compound  space group  method  r2SCAN spin splitting at the conduction band minimum [meV]  coefficient of the k-linear term in the conduction-band-edge spin splitting calculated with r2SCAN [eV Å]  proportion of Rashba-type spin texture at the CB edge calculated with r²SCAN [%]  fraction of the CBM spin texture along a single axis (r2SCAN) [%]  overall single-axis fraction of the CBM spin texture (r2SCAN) [%]  valley splitting at the valence band maximum (r2SCAN) [meV]
orthorhombic MgCd3Te4  Amm2  r²SCAN with spin-orbit coupling  0.000  0.06  100  56  56  0.000
ReGa26As27  F-43m  r²SCAN with spin-orbit coupling  7  0.33  100  50  33  0.000
In2SnBr6  R3  r²SCAN with spin-orbit coupling  0.000  0.06  70  49  49  0.000
orthorhombic Cu3PSe2S2  Pmn2_1  r²SCAN with spin-orbit coupling  0.000  0.10  96  70  70  0.000